Within r²SCAN+rVV10, a slab model of the monoclinic Hf0.5Zr0.5O2 (100) surface (P21/c, free-standing, 6 cation layers) (alternating Hf and Zr planes, 1 × (2 N substituted for 3 O) per 27 Å² cell on each surface) (remark: not checked against measurements) is found to have a mean bond length of N bound to 4 cations (inside the film) of 2.10 Å and a mean Bader charge of N bound to 4 cations (inside the film) of -1.58 e.